crystal	system	method	remark	magnitude of the difference between its faces' vacuum levels [eV]
free-standing (-101) slab of monoclinic (P21/c) Hf0.5Zr0.5O2 with 8 cation layers	alternating Hf and Zr planes, 1 NH3 adsorbed per 35 Å² cell on each surface	r2SCAN on r2SCAN+rVV10 geometries	not checked against measurements; sensitive to the arrangement of H	0.00